crystal & system & theory & E_f [eV] \\
\hline
plumbous oxide & neutral missing Pb atom (VPb) in a sheet, supercell of 36 atoms, under oxygen-rich conditions & SevenNet-l3i5 (machine-learned potential) & 1.03 \\